{"formula": "Al3BP2As2", "sg": "Pmm2, No. 25", "xc": "PBEsol", "directionally averaged hole effective mass (harmonic mean) [m_e]": 0.283}
{"formula": "Zr2PbBaO6", "sg": "Amm2, No. 38", "case": "at 12 gigapascals", "xc": "r2SCAN", "remark": "doubtful", "directionally averaged hole effective mass (harmonic mean) [m_e]": 1.601}
{"formula": "double perovskite BiCuCs2Cl6", "case": "at 2 gigapascals", "xc": "PBE+D3", "directionally averaged hole effective mass (harmonic mean) [m_e]": 0.450}
{"formula": "HfZr3O8", "sg": "P4/mmm, No. 123", "xc": "PBE", "remark": "doubtful", "directionally averaged hole effective mass (harmonic mean) [m_e]": 0.715}